First-principles data

When Zn3Cd2HgTe6 in P3m1 is calculated with DFT-HSE06, the volume is 32 Å³/atom. We ran r2SCAN+D3(BJ)-ATM+SOC on A15 Nb3Si in Pm-3n and found that its energy of formation is -0.4 eV/atom. When NaLiBe2P2 in P-3m1 (on the lattice of NaLiBe2As2) is calculated with DFT-r2SCAN, the static permittivity is 15. When CaSn2Te3 in P-3m1 is calculated with DFT-PBEsol, the elastic Debye temperature is 222.7 K. We ran DFT-r2SCAN on MnFe2Co3Si6 in No. 12 (remark: doubtful) and found that its energy of formation is -0.3 eV/atom. When ZnCdAl2Br8 in No. 1 is calculated with SevenNet-l3i5+D3(BJ) (machine-learned potential), the energy of formation is -1.1 eV/atom. When CdBe4SSe4 in No. 119 is calculated with DFT-HSE06, the lowest optical phonon at the zone centre (negative if imaginary) is 52.14 cm⁻¹. We ran DFT-HSE06 on Ta2WSiC4 in No. 156 (+1.6% biaxial strain in the (0001) plane) and found that its lowest optical phonon at the zone centre (negative if imaginary) is 55.06 cm⁻¹. We ran DFT-HSE06 on AgCuCl6 in No. 149 and found that its calculated band gap is 0.0 eV. We ran DFT-r2SCAN on BiGaS3 in P21/m and found that its hole mass (harmonic mean over directions) is 1.533 m_e. We ran DFT-PBEsol on Ti3Se in No. 63 and found that its lowest optical phonon at the zone centre (negative if imaginary) is 97.21 cm⁻¹. We ran DFT-HSE06 on La5Ga in No. 65 and found that its calculated band gap is 0.0 eV. We ran DFT-PBEsol on FrKF2 in No. 166 (-3.6% biaxial strain in the (0001) plane) and found that its static permittivity is 8. We ran optB88-vdW on TiTa2Sb in No. 131 (remark: doubtful: it includes the strain energy of another functional's geometry) and found that its energy of formation is -0.1 eV/atom. We ran PBEsol+D3 on K4H2ClBr in P2/m and found that its volume is 27 Å³/atom. We ran DFT-r2SCAN on Ba3FeBi2O9 in No. 164 (at 1.5 GPa) and found that its lowest optical phonon at the zone centre (negative if imaginary) is 77.55 cm⁻¹. We ran DFT-r2SCAN on Mo2RhCo in No. 47 and found that its density of states within about 0.2 eV of the Fermi level is 0.571 states/eV per atom and its mean Fermi velocity is 5.223 10⁵ m/s. We ran GW (G0W0@HSE06) on GaAl3SbAs3 in No. 156 and found that its calculated band gap is 1.1 eV. When YNbO4 in No. 65 is calculated with DFT (LDA) (remark: doubtful: it includes the strain energy of another functional's geometry), the energy of formation is -3.4 eV/atom. When SrSn5 in No. 191 (on the lattice of SrIn5) is calculated with DFT-r2SCAN, the lowest optical phonon at the zone centre (negative if imaginary) is 18.50 cm⁻¹. We ran DFT-PBEsol on TiAl2 in No. 65 (-2% biaxial strain in the (100) plane) and found that its lowest optical phonon at the zone centre (negative if imaginary) is 217.5 cm⁻¹. We ran DFT-r2SCAN on Mg2Hf2Ti in I4/mmm and found that its energy of formation is 0.0 eV/atom. We ran DFT-r2SCAN on Sr2TaNbF14 in No. 6 (+1.5% biaxial strain in the (001) plane) and found that its energy relative to the unstrained cell is 1.771 meV/atom and its mean in-plane stress, positive in tension is 1.400 GPa. We ran DFT (LDA) on In2GaAl3Sb6 in No. 115 and found that its hole mass (harmonic mean over directions) is 0.097 m_e.